First-principles data

Calculations on an In atom (neighbours O at 2.05, 2.05, 2.10 and 2.10 Å; nearest metal Zn at 3.24 Å; 3.48 Å from the defect) at interstitial H (charge 0; as H on metal; nearest metals In at 2.3 Å, Ga at 3.1 Å, In at 3.1 Å, Zn at 3.2 Å and In at 3.2 Å) in a-InGaZnO4 at a low density of 5.24 g/cm³ with LAK on r2SCAN geometries (remark: a learned potential made the glass; this form is never the stable one in HSE06) yield a net s spin on the atom (in its PAW sphere) of -0.001 electrons, a net p spin on the atom (in its PAW sphere) of -0.001 electrons and a net d spin on the atom (in its PAW sphere) of 0.000 electrons.